Simulation summary

zinc-blende AlAs, H interstitial defect
functional: r2SCAN with HSE06 band edges
(1+/1-) level relative to the valence band maximum: 1.03 eV
(1+/1-) level's depth below the conduction band minimum: 1.06 eV

K2Ag4S3 (C2/m, #12), S vacancy, atomic position 4i: 0.03, 0, 0.78
functional: r2SCAN with HSE06 band edges
remark: further charges may be stable
(2+/0) level relative to the valence band maximum: 0.31 eV
(2+/0) level's depth below the conduction band minimum: 0.57 eV

Ag2CdSiSe4 (I-42m), Se on Si's site, in the growth that favours it most
functional: r2SCAN+rVV10 with HSE06 band edges
remark: further charges may be stable
defect formation energy of the 0 charge state for EF at the valence band edge: 1.48 eV
defect formation energy of the -1 charge state for EF at the valence band edge: 2.70 eV
defect formation energy of the -2 charge state for EF at the valence band edge: 4.03 eV

Be2SeS (I-42d, #122), S-on-Se antisite, growth conditions giving the lowest defect formation energy
functional: r2SCAN with HSE06 band edges
defect formation energy of the 0 charge state for EF at the valence band edge: 0.03 eV

Pb2SmAl3O8 (Pn-3m, #224), Bi substitutional on Pb
functional: r2SCAN with HSE06 band edges
remark: further charges may be stable; The perfect crystal gains by a distortion that a defect or a carrier set off in another calculation, so it is probably unstable at 0 K, and these numbers are for the undistorted form
zero-phonon line (ZPL) for hole capture at q = 0: 3.20 eV
Franck-Condon shift dFC for capture of a hole by a center of charge 0: 1.51 eV
average phonon energy for hole capture in charge state 0: 35 meV
Huang–Rhys factor S (lower bound, hole capture, q = 0): 42.8
classical hole capture barrier (q = 0): 0.47 eV
PL peak position for radiative hole capture by the 0 charge state: 1.68 eV

BaCaMgAsP (Cmc2_1, #36), Ca vacancy, growth conditions giving the lowest defect formation energy
functional: r2SCAN+rVV10 with HSE06 band edges
defect formation energy with EF halfway between the VBM and CBM: 1.67 eV

TlCd2InCl8 (C2/m, #12)
functional: r2SCAN+rVV10
mean atomic volume: 27.3 A^3/atom

YAG (Y3Al5O12), Cu substitutional on Y
functional: r2SCAN with HSE06 band edges
(0/1-) level relative to the valence band maximum: 1.67 eV
(0/1-) level's depth below the conduction band minimum: 4.58 eV
(1-/2-) level relative to the valence band maximum: 4.08 eV
(1-/2-) level's depth below the conduction band minimum: 2.18 eV

YAlGe (001) (Cmcm, #63), terminated by half a plane of Al over YGe
functional: DFT (r2SCAN)
Δz of surface Al (positive away from the slab center): -0.20 Å

RhGeTe3 (R-3, #148), excess electron self-trapped as a small polaron
functional: r2SCAN+rVV10
remark: no self-trapped carrier was found
polaron stabilization energy: 0.00 eV

Zn2OS (I-42d), S vacancy
functional: r2SCAN with HSE06 band edges
remark: further charges may be stable
zero-phonon line (ZPL) for hole capture at q = 0: 1.62 eV
Franck-Condon shift dFC for capture of a hole by a center of charge 0: 1.04 eV
average phonon energy for hole capture in charge state 0: 21 meV
Huang–Rhys factor S (lower bound, hole capture, q = 0): 49.0
classical hole capture barrier (q = 0): 0.08 eV
PL peak position for radiative hole capture by the 0 charge state: 0.59 eV

BP1−xAsx (x = 0.369) (F-43m, #216), statistically disordered mixed crystal
functional: DFT (r2SCAN)
average boron–phosphorus nearest-neighbour (NN) separation: 1.98 Å
average boron–arsenic nearest-neighbour (NN) separation: 2.05 Å